Simulation summary

SnZrGe2Si2N8 (Pm), Sb substituting for Ge (site 1 of 2), 1 in 6 / LDA (remark: doubtful: it includes the strain energy of another functional's geometry) / substitutional energy 3.01 eV
monoclinic MoReS<sub>4</sub> (Pm), 2D sheet, 1 layer / PET-OMat-S (machine-learned potential) (remark: doubtful: it includes the strain energy of another functional's geometry) / formation energy from the elements -0.63 eV/atom